TASK gives an Al vacancy in the near-interface region of SiO₂ on polar-face Al₀.₂₅Ga₀.₇₅N (1.4 Å into the Al0.25Ga0.75N from interface 2, the N face, (000-1), of Al0.25Ga0.75N against SiO2, at a site bonded to 4 N) (remark: one site in one model; the defect moves or rebonds away from this site; includes a wider rearrangement of the stack; not converged with the cell's size; the same calculation in HSE06 missed its lab check) an effective correlation energy U (charge +3) of 0.44 eV, an effective correlation energy U (charge +2) of 1.05 eV and an effective correlation energy U (charge +1) of 0.69 eV.

hybrid DFT (HSE06) predicts that H_i close to the Si(001)–Si₄O₅N₂ boundary (0.0 Å into the amorphous Si4O5N2 from interface 1, bonded to 1 Si at charge +1, bonded to 1 Si at charge -1) (remark: one site in one model; includes a wider rearrangement of the stack; its rebonding leaves an atom further out short of a bond; not converged with the cell's size; this method missed its lab check) has an effective correlation energy U (charge 0) of 0.20 eV.

DFT (r2SCAN) gives V_Si near the interface of SiO₂ on a strain-relaxed Si₀.₇₅Ge₀.₂₅(001) substrate (3.8 Å into the Si0.75Ge0.25 from interface 1, at a site bonded to 1 Ge + 3 Si) (remark: one site in one model; includes a wider rearrangement of the stack; the carrier is trapped on other atoms nearby; its rebonding leaves an atom further out short of a bond; the defect moves or rebonds away from this site; not converged with the cell's size; the same calculation in HSE06 missed its lab check) an effective correlation energy U (charge -1) of 0.00 eV.

HISS predicts that an O vacancy near the interface of monoclinic-phase ZrO₂(001) on an amorphous SiO₂ layer (1.8 Å into the monoclinic ZrO2 from interface 2, at a site bonded to 3 Zr) (remark: one site in one model; not converged with the cell's size; the same calculation in HSE06 missed its lab check) has an effective correlation energy U (charge +1) of 0.06 eV.

hybrid DFT (HSE06) predicts that V_O defect in the interface region of SiO₂ on Ge(001) (2.8 Å into the amorphous SiO2 from interface 2, at a site bonded to 2 Si) (remark: one site in one model; not converged with the cell's size; this method missed its lab check) has an effective correlation energy U (charge +1) of -1.52 eV.

TASK predicts that N_O point defect close to the interface of amorphous Al₂O₃ on amorphous InGa₃Zn₂O₈ (6.3 Å into the amorphous InGa3Zn2O8 from interface 1, at a site bonded to 1 Ga + 2 In + 1 Zn) (remark: one site in one model; includes a wider rearrangement of the stack; not converged with the cell's size; an unsure charge correction; its depth differs with its charge; the same calculation in HSE06 missed its lab check) has an effective correlation energy U (charge +2) of -0.32 eV.

hybrid DFT (HSE06) gives the C interstitial near the SiO₂/4H-SiC(1-100) interface (0.6 Å into the amorphous SiO2 from interface 2, bonded to 1 O + 1 Si at charge +2, bonded to 3 Si at charge -2) (remark: one site in one model; this method missed its lab check) an effective correlation energy U (charge +1) of 1.02 eV.

TASK predicts that an Al vacancy near the interface of pseudomorphic Al0.5Ga0.5N on GaN(0001) (4.1 Å into the Al0.5Ga0.5N from interface 1, the Ga face, (0001), of GaN against Al0.5Ga0.5N, at a site bonded to 4 N) (remark: one site in one model; the defect moves or rebonds away from this site; not converged with the cell's size; a broken-symmetry spin state; the same calculation in HSE06 missed its lab check) has an effective correlation energy U (charge +2) of -0.76 eV.

TASK predicts that O interstitial near the amorphous ZrO₂/amorphous Al₂O₃ interface (0.2 Å into the amorphous Al2O3 from interface 2, bonded to 1 Al + 1 O + 2 Zr at charge 0, bonded to 2 Al + 1 Zr at charge -2) (remark: one site in one model; the defect moves or rebonds away from this site; not converged with the cell's size; its depth differs with its charge; the same calculation in HSE06 missed its lab check) has an effective correlation energy U (charge -1) of -0.39 eV.

TASK gives a Ga-site vacancy close to the SiO₂/GaN(1-100) interface (1.5 Å into the GaN from interface 2, at a site bonded to 4 N) (remark: one site in one model; not converged with the cell's size; the same calculation in HSE06 missed its lab check) an effective correlation energy U (charge -2) of 0.96 eV.

HISS predicts that interstitial O in amorphous In-Ga-Zn oxide (In:Ga:Zn = 2:1:2) (at a site where it rests at charge 0 as a peroxide ion, with O bonded to Ga at 1.93 Å, In at 2.32 Å, In at 2.50 Å, and O bonded to Ga at 1.99 Å, Zn at 2.05 Å) (remark: a learned potential made the glass; not checked against measurements, and a related check on crystals missed; a single hole may be bound too weakly; one site in one model; includes a lasting rearrangement of the glass) has an effective correlation energy U of -1.24 eV.

TASK gives W substituting for Hf near the interface of amorphous HfO₂ on single-layer WSe₂ (5.9 Å into the amorphous HfO2 from interface 1, at a site bonded to 7 O) (remark: one site in one model; not converged with the cell's size; the same calculation in HSE06 missed its lab check) an effective correlation energy U (charge 0) of 1.80 eV.